First-principles data

BaSi2 (space group P6/mmm), neutral S interstitial, 36-atom cell / r²SCAN / largest host-atom relaxation distance: 0.384 Å
Ba2PN3 (001) (space group P-1, #2), t_film = 6.3 Å / HISS+SOC / calculated minimum vertical band gap: 1.374 eV
PtCu5 intermetallic (space group Cm, #8) / r²SCAN / lattice constant a: 9.478 Å / unit-cell edge length b: 2.691 Å / unit-cell edge length c: 6.009 Å
Mg2ZnHgTe4 (space group Pm) / PBEsol (remark: doubtful) / average ε∞: 8.216 / mean long-wavelength refractive index: 2.866
AuPd2InSn2 intermetallic (space group P-3m1, #164) / optPBE-vdW / density of states within about 0.2 eV of the Fermi energy: 0.396 states/eV per atom
ordered Cs0.5Rb0.5CO (space group Cmcm, #63) / PBEsol (remark: doubtful: the cell and its end members may not have kept one structure) / mixing energy relative to CsCO and RbCO in the I4/mmm structure: 6.544 meV atom⁻¹
CaPt3Cu2 intermetallic (space group P6/mmm, #191), neutral Ca interstitial (Ca_i), 36-atom supercell / MS1 / density of states within about 0.4 eV of the Fermi energy: 0.555 states/eV per atom
BeAg2SiTe3Se (space group P1, #1) / HLE17 / hole effective mass (harmonic mean over directions): 0.377 mₑ / median optical transition energy E_med: 4.814 eV